DFT results

A Zn_Co center in fluorite-type CoSi2 (substitution level 1/8) was studied in r²SCAN (remark: doubtful), where its energy of substitution equals 2.19 eV.
Within PET-OMat-S (machine-learned potential), MgZn4SSe4 (space group R3m) is found to have a C44 of 21.05 GPa.
The (10-10) surface of wurtzite MgTe (space group P63mc) (16.0 Å film) was studied in LDA, where its computed direct gap Eg,dir equals 2.176 eV. Experiment gives bulk MgTe (β, wurtzite, P63mc) a band gap of 3.49 eV (direct).
Within PET-OMat-S (machine-learned potential), the (010) surface of Ga2AlAs3 (space group Imm2) (12.1 Å film) is found to have a surface energy of 0.56 J/m^2.